DFT results

compound & symmetry & case & functional & remark & result \\
\hline
cubic Mo3Ni & Pm-3n, #223 & - & r²SCAN & - & bulk modulus B0 264 GPa \\
(110) tetragonal Mg2La3Ag surface & P4/mmm, #123 & 11.0 Å thick layer & HSE & - & WF 3.02 eV \\
monoclinic RbBe4As2P & C2/m, #12 & - & GGA-PBEsol & - & cell length a 6.449 Å; length of lattice vector b 3.765 Å; length of lattice vector c 11.38 Å; crystal density 3.704 g/cc; mean NN distance 2.355 Å; P–neighbour distance averaged over the 4 closest atoms 2.330 Å \\
Pt5Se7Te3 & Cm & sheet, 1 layer & r²SCAN & - & computed energy band gap 1.05 eV \\
trigonal ordered MoS1.5Te0.5 & P-3m1, #164 & Br_Te, 1 of 6 replaced & r²SCAN+D3(BJ) & - & ΔE_sub 0.26 eV \\
CrRu2 & Pnma & (100) surface, 5.1 Å film & PET-OMat-S (machine-learned potential) & - & surface formation energy 2.73 J m⁻² \\
hexagonal W2MoS4Se2 & P-6m2, #187 & Bi_Mo, 1 of 4 replaced & rVV10 & - & ΔE_sub 5.70 eV \\
Ta4AlC3 MAX phase & - & Zr_Al, doped with 12.5% zirconium & r²SCAN & - & cell length a 3.122 Å; length of lattice vector c 24.46 Å; mean dopant–neighbour distance over the 12 closest atoms 3.061 Å; volume change per atom 1.001 % \\
(110) tetragonal Sc5Ir4Ga surface & P4/mmm, #123 & 4.5 Å thick layer & LDA & - & WF 3.53 eV \\
theta-Al2Cu & I4/mcm, #140 & Ni_Al, doped with 6.25% nickel & GGA-PBEsol & - & electronic density of states near the Fermi level (within about 0.4 eV) 0.357 states/eV per atom \\
monoclinic TiCo3 & C2/m, #12 & Ta_Ti (site 1 of 2), 1 of 9 replaced & vdW-DF2 & doubtful: it includes the strain energy of another functional's geometry & ΔE_sub 0.18 eV \\
A15 Zr3Au & Pm-3n & neutral Au-on-Zr antisite, 32-atom cell, Zr-rich & GGA-PBEsol & - & defect formation enthalpy ΔHf 1.43 eV \\